Task: estimate the RPBE ΔSCF on r²SCAN+rVV10 geometries result for a surface Mo atom (bonded to 10 Mo, and to Cl and Hf of the adsorbate; 0.1 Å above the adsorbate-free surface's top heavy atom; one of 3 alike) beside the adsorbed product of the step HfCl4 → HfCl3* + Cl* on Mo(110) (clean surface) (at a coverage of 0.89/nm²) (remark: its lab check passed, but had no case like this; the product may have lower forms).
Answer: binding energy of the Mo 3d5/2 photoemission line (zero at the Fermi level, calibrated using one measured line) 227.77 eV and ΔBE(Mo 3d5/2) vs. the substrate peak -0.13 eV